First-principles data

| Formula | System | Method | a [Å] | c-axis length [Å] | Density [g/cm³] | Mean NN distance [Å] | Minimum first-shell coordination distance d_min of Se [Å] | Longest center-to-vertex distance in the Se coordination polyhedron [Å] |
|---|---|---|---|---|---|---|---|---|
| Chevrel-phase InMo6Se8 | biaxial ε_∥ = -1%, (0001) plane | GGA-PBEsol | 9.336 | 12.00 | 7.274 | 2.548 | 2.498 | 2.681 |